Computed values

## W3MoS2Se6 (Pm)
PBE+D3(BJ) results
calculated largest gap near EF: 0.793 eV
calculated energy gap between occupied and unoccupied states: 0.793 eV

## InGaMgO4 (R3m)
DFT-LDA results
calculated largest gap near EF: 2.058 eV
calculated energy gap between occupied and unoccupied states: 2.058 eV

## Sn3Ge3N8 (R3), S substituting for N (next to 3 Sn), 1 in 16
vdW-DF-cx results
calculated largest gap near EF: 0.375 eV
calculated energy gap between occupied and unoccupied states: 0.000 eV

## SnGe2N4 (Cc), Fe_Ge (site 2 of 2), with 12.5% iron
r2SCAN meta-GGA results
calculated largest gap near EF: 0.923 eV
calculated energy gap between occupied and unoccupied states: 0.280 eV